Calculated properties

We ran SevenNet-0 (machine-learned potential) on titanium niobium sulfide (TiNbS4) in No. 12 and found that its ΔHf is -1.02 eV/atom. When intermetallic TmZnSn in No. 194 is calculated with PBEsol, the ΔHf is -0.55 eV/atom. When P3Cl14Br in No. 87 is calculated with PET-OMAD-S+D3(BJ) (machine-learned potential), the ΔHf is -0.75 eV/atom. When SnSSe in No. 31 is calculated with rev-vdW-DF2, the ΔHf is -0.42 eV/atom.